1. ordered Sn₀.₁₂₅Si₀.₈₇₅C (R3m), ε_biax = +2% in the (0001) plane: PET-OMAD-S (machine-learned potential) total energy per atom referenced to zero strain 13.64 meV atom⁻¹, mean in-plane stress (negative in compression) 9.448 GPa
2. ordered CdS₀.₅Te₀.₅ (P3m1), -1% uniaxial strain parallel to [112̄0]: PBE+D3 total energy per atom referenced to zero strain 0.315 meV atom⁻¹, uniaxial stress σ (positive in tension) -0.354 GPa
3. GaB₃N₂P₂ (Imm2), ε_biax = +0.8% in the (010) plane: LDA total energy per atom referenced to zero strain 1.753 meV atom⁻¹, mean in-plane stress (negative in compression) 2.541 GPa
4. AlB₅N₆ (R32), -1.6% uniaxial strain parallel to [112̄0]: MACE-MPA-0+D3(BJ) (machine-learned potential) (remark: doubtful: it relaxed to a cell whose proportions differ from the given one's by over 8%) total energy per atom referenced to zero strain 1.127 meV atom⁻¹, uniaxial stress σ (positive in tension) -5.956 GPa